Calculated properties

At the rev-vdW-DF2 level, the band of the antisymmetric Si-O stretch of O bonded to two Si (mixed with the Si-O stretch of OH bonded to Si; bend of OH bonded to Si; the lower in wavenumber of 2 such; 2 modes per cell) at the reacting site after the step O-H* + O-Si(nPr)Cl2* → (O)2Si(nPr)Cl* + HCl (earlier: Si(nPr)Cl3 binds at O-H and loses Cl as HCl) on OH-terminated amorphous SiO$_2$ (4.1 OH nm⁻²) (computational cell 1.5 nm² in area) (remark: not checked against measurements; one small patch, and a learned potential made the glass; the product may have lower forms) shows an infrared intensity (per cell, field normal to the surface) of 58 km/mol.

According to DFT (PBEsol), the band of the symmetric C-H stretch of CH3 bonded to Si (the lower in wavenumber of 2 such; one mode per cell) at the reacting site after the step O-H* + O-SiMe2(NMe2)* → (O)2SiMe2* + HNMe2 (earlier: SiMe2(NMe2)2 binds at O-H and loses NMe2 as HNMe2) on OH-terminated amorphous InGaZnO$_4$ (6.9 OH nm⁻²) (computational cell 1.2 nm² in area) (remark: not checked against measurements; one small patch, and a learned potential made the glass; the product may have lower forms) has an infrared intensity (per cell, field normal to the surface) of 1.0 km/mol.

At the rev-vdW-DF2 level, the band of the antisymmetric deformation of CH3 bonded to Al and Ru (the higher in wavenumber of 2 such; one mode per cell) at the reacting site after the step AlMe3 → AlMe2* + Me* on Ru(0001), with a quarter layer of O in hcp hollows (2×2) (1.0 nm² cell) (remark: not checked against measurements; the product may have lower forms) shows an infrared intensity (per cell, field normal to the surface) of 0.3 km/mol.

At the DFT (PBEsol) level, the band of the antisymmetric deformation of GeH3 bonded to Sn (mixed with the antisymmetric deformation of GeH3 bonded to Si; 2 modes per cell) at the reacting site after the step Ge2H6(g) → GeH3* + GeH3* (at the two atoms of one dimer (bare Si and bare Sn)) on Si(001)-(2×1):H surface (termination intact outside the sites involved) (computational cell 2.4 nm² in area) (remark: not checked against measurements; the product may have lower forms) shows an infrared intensity (per cell, field normal to the surface) of 2.1 km/mol.

According to rev-vdW-DF2, the band of the Hf-O stretch of O bonded to two Hf and Ru (the lower in wavenumber of 2 such; one mode per cell) at the reacting site after the step O-H* + RuCp2 → O-Ru(C5H5)* + CpH on OH-covered monoclinic HfO$_2$(-111) (2.3 terminal OH nm⁻², 2.3 bridging OH nm⁻²) (computational cell 1.3 nm² in area) (remark: not checked against measurements; the product may have lower forms; less sure, as it couples to atoms that were held) has an infrared intensity (per cell, field normal to the surface) of 0.2 km/mol.

At the rev-vdW-DF2 level, the band of the scissor of NH2 bonded to Mo (one mode per cell) at the reacting site after the step N-MoF5* + NH3 → N-MoF4(NH2)* + HF (earlier: MoF6 binds at N-H and loses F as HF; one surface proton had also moved) on β-Si3N4(0001) with 6.0 NH2 and 6.0 NH per nm² (1.5 nm² cell) (remark: not checked against measurements; the product may have lower forms) shows an infrared intensity (per cell, field normal to the surface) of 10 km/mol.

According to r²SCAN+rVV10, the band of the symmetric C-H stretch of CH3 bonded to Si (one mode per cell) at the reacting site after the step SiHMe3 → SiMe3* + H* on bare Mo(110) surface (computational cell 1.1 nm² in area) (remark: not checked against measurements; the product may have lower forms) has an infrared intensity (per cell, field normal to the surface) of 9.7 km/mol.

At the DFT (PBEsol) level, the band of the rock of CH3 bonded to Si (mixed with the antisymmetric Si-C stretch of CH3 bonded to Si; the 2nd highest in wavenumber of 3 such; 2 modes per cell) at the reacting site before the step SiMe3* → SiMe2* + Me* (earlier: SiMe3(NMe2) dissociates at its bond to NMe2) on bare Ir(111) (1.0 nm² cell) (remark: not checked against measurements) shows an infrared intensity (per cell, field normal to the surface) of 0.1 km/mol.